First-principles data

formula & symmetry & case & method & remark & result & measured \\
\hline
RbMnSb (rubidium manganese antimonide) & P4/nmm, tetragonal & at the lattice parameters of RbMnAs & rev-vdW-DF2 & doubtful: this method may have relaxed the cell to another structure than the given one & theoretical bandgap 0.00 eV & - \\
ordered CdSe0.5Te0.5 & P-4m2, tetragonal & - & PET-MAD-S 1.6+D3(BJ) (machine-learned potential) & - & K0 44 GPa & - \\
yttrium sulfide & Fddd, orthorhombic & (001) plane strained biaxially by -1% & DFT (PBEsol) & - & theoretical smallest valence-to-conduction band gap at the same k-point 1.584 eV & unstrained Y2S3 (monoclinic, P21/m): band gap = 2.58 eV \\
GaAsO4 & C2221 & - & DFT-LDA & - & ΔHf -1.65 eV per atom & GaAsO4 (P3121): formation enthalpy = -240.6 kcal/mol (298 K) \\
Nb4Pt2In5 intermetallic & P2/m, monoclinic & - & r2SCAN meta-GGA & - & mass density 10.55 g/cm³; mean nearest-neighbor separation 2.810 angstrom; unit cell dimension a 7.471 angstrom; b 2.943 angstrom; c lattice constant 9.573 angstrom; interaxial angle β in the conventional cell 93.38 deg & - \\
CoPd5 & R32 & -3% biaxial strain in the (0001) plane, other dimensions held & r2SCAN meta-GGA & - & electronic density of states near the Fermi level (within about 0.2 eV) 1.001 states/eV per atom; spin polarisation in the vicinity of the Fermi level -61.88 %; largest local spin magnetic moment μ_spin 2.329 μB; direction-averaged in-plane stress σip (positive for tension) -15.20 GPa & - \\
CaPbTe2 (calcium lead telluride) & P4/mmm, tetragonal & - & PET-MAD-S 1.6 (machine-learned potential) & - & arithmetic mean of the Voigt and Reuss shear moduli 23.09 GPa; E_VRH 58.21 GPa; single-crystal elastic constant C11 72.06 GPa; single-crystal elastic constant C12 40.29 GPa; single-crystal elastic constant C13 11.15 GPa; single-crystal elastic constant C33 95.79 GPa & - \\
cubic VSrO3 & - & - & rSCAN & doubtful & largest local spin magnetic moment μ_spin 0.992 μB & - \\
zinc-blende BeSe & F-43m & -3% biaxial strain in the (111) plane, other dimensions held & DD-PBE0 & - & theoretical smallest valence-to-conduction band gap at the same k-point 5.500 eV & unstrained BeSe (zincblende, F-43m): smallest direct gap = 5.5 eV (direct gap at zone centre) \\
Co2LiIO6 & R3, rhombohedral & - & DFT (PBEsol) & - & atomic volume 9.7 Å3/atom & - \\
Ca2PI & P3m1 & - & DFT (PBEsol) & doubtful & hole conductivity effective mass (directional harmonic mean) 1.135 m₀ & - \\
Ta2Pd2AlIn intermetallic & P-4m2, tetragonal & - & HSE06 hybrid DFT & - & theoretical smallest valence-to-conduction band gap at the same k-point 0.589 eV; arithmetic mean of the Voigt and Reuss shear moduli 72.93 GPa; E_VRH 190.4 GPa; single-crystal elastic constant C11 269.3 GPa; single-crystal elastic constant C12 94.75 GPa; single-crystal elastic constant C13 124.9 GPa & - \\
K2SrZn2Se3S & P1 & - & DFT (PBEsol) & doubtful: it relaxed to a cell whose proportions differ from the given one's by over 8% & atomic volume 27.3 Å3/atom & - \\
RuPd2Pt6 & Immm & - & AM05 & doubtful & net magnetic moment μ 0.15 μ_B/atom & - \\
MgHg2S3 (magnesium mercury sulfide) & Cc, monoclinic & - & HSE06 hybrid DFT & - & photon energy at which the absorption coefficient reaches 10 μm⁻¹ 3.090 eV; R(589 nm) 18.96 %; 589 nm refractive index 2.505; k (589 nm) 0.280; 193 nm refractive index 2.279; k (193 nm) 0.977 & - \\
tellurium hexafluoride & Im-3m, cubic & under 6 GPa & DD-r2SCANH & - & theoretical smallest valence-to-conduction band gap at the same k-point 11.65 eV & - \\
BaTaNO2 & P4/mmm & - & r2SCAN meta-GGA & - & K0 205 GPa & - \\
ordered In0.25Al0.75S & P6_3mc, hexagonal & (0001) plane strained biaxially by +1% & HSE06+D3 & - & theoretical smallest valence-to-conduction band gap at the same k-point 3.051 eV; strain-induced change in total energy 1.783 meV atom⁻¹; direction-averaged in-plane stress σip (positive for tension) 1.239 GPa & - \\
Sr2MnReO6 & Fm-3m & - & AM05+SOC & doubtful & electronic density of states near the Fermi level (within about 0.2 eV) 0.438 states/eV per atom; largest local spin magnetic moment μ_spin 3.498 μB; maximum absolute local orbital moment 0.132 μB & - \\
C5H4N2O3S2 & P-1 & - & r2SCAN+D3(BJ) & - & electron effective mass m* 2.32 m₀ & - \\
CrCo12Sn3 intermetallic & P4/mmm, tetragonal & - & SevenNet-l3i5 (machine-learned potential) & without LO-TO splitting & maximum zone-center phonon frequency (no LO-TO splitting) 246 cm⁻¹ & - \\
K2CdGeSe4 & I-4 & - & DFT (PBEsol) & - & hole conductivity effective mass (directional harmonic mean) 0.607 m₀; median ħω of optical transitions 4.850 eV & - \\
AgCs2GeBr5Cl & I4mm, tetragonal & - & HSE06 hybrid DFT & - & theoretical bandgap 0.00 eV & - \\
BaAl4 & I4/mmm & -1.5% biaxial strain in the (001) plane & DFT (PBEsol) & - & atomic volume 22.4 Å3/atom & - \\